Compound  Space group  Case  Method  Compression modulus [GPa]
RhPb2  Cmce  -  r²SCAN  85
Sr2CoTaO6  Fm-3m, no. 225  -  r2SCAN+U  191
Ru2HfSi  I4/mmm, no. 139  treated as non-magnetic  PBE  226
NaTl2SbTe4  I-42m, no. 121  -  r2SCAN+rVV10  21